First-principles data

When Nb3S4 [P63/m] is calculated with DFT (r2SCAN), the bulk modulus is 94 GPa. We ran DFT (r2SCAN) on CaRh₂O₄ [Pnma] and found that its bulk modulus is 203 GPa. When Ge₃Sb₄O₁₂ [I-43d] is calculated with DFT (r2SCAN), the bulk modulus is 36 GPa. We ran r²SCAN+U on fingerite (Cu₁₁V₆O₂₆) and found that its bulk modulus is 79 GPa. When Er₃Cu₄Si₄ [Immm] is calculated with DFT (r2SCAN), the bulk modulus is 120 GPa. When Cu₁₆Hg₇OsSi₈Te₂₄S₈ [Cm] is calculated with r²SCAN+rVV10, the bulk modulus is 61 GPa. We ran r²SCAN+rVV10 on BaSi₂O₂N₂ [Pbcn] and found that its bulk modulus is 110 GPa. When BiSb₃S₆ [P2₁/m] is calculated with r²SCAN+rVV10, the bulk modulus is 32 GPa. We ran DFT (r2SCAN) on MgPd [P4/mmm] (ISPIN = 1) and found that its bulk modulus is 105 GPa. When Fe₄Ti₂O₉ [P1] is calculated with r²SCAN+U, the bulk modulus is 191 GPa. When Ruddlesden-Popper Sr₂TiO₄ [I4/mmm] is calculated with r²SCAN+rVV10, the bulk modulus is 144 GPa. We ran DFT (r2SCAN) on Ba2Pd5Au12 [R-3m] and found that its bulk modulus is 117 GPa. We ran r²SCAN+U on CoF₂ [P4₂/mnm] and found that its bulk modulus is 116 GPa. Measurements on CoF2 (P42/mnm) find a bulk modulus of 102 GPa. When Y₄ThN₅ [C2/m] is calculated with DFT (r2SCAN), the bulk modulus is 170 GPa. We ran DFT (r2SCAN) on TaNbO₅ [Pnma] and found that its bulk modulus is 109 GPa. When ZrFe₆Sn₆ [P6/mmm] is calculated with DFT (r2SCAN), the bulk modulus is 115 GPa.